Computed values

Crystal; Space group; Case; Functional; Softest optical mode frequency at q = 0 (negative if unstable) [cm⁻¹]
trigonal GaAlNP; P3m1; -3% biaxial strain in the (0001) plane, other dimensions held; LDA; 58.83
TaS2 (tantalum disulphide); -; nanosheet; GGA-PBEsol; 227.4